Computed values

Formula & Symmetry & Case & Functional & Remark & DOS within ~0.2 eV of E$_F$ [states/eV per atom] \\
\hline
cubic FeGaSn & F$\bar{4}$3m, cubic & - & PBEsol+SOC & not the ground state; doubtful & 0.954 \\
Ni3In2Se2 & R-3m & at 4 GPa & r²SCAN & - & 0.490 \\
monoclinic Hg$_4$SSe$_2$Te & C2/m, monoclinic & - & r²SCAN+SOC & - & 0.388 \\
orthorhombic Nb$_2$Pd$_2$LiAg & Amm2, orthorhombic & at the lattice parameters of Zr$_2$Pd$_2$LiAg & WC & - & 0.843 \\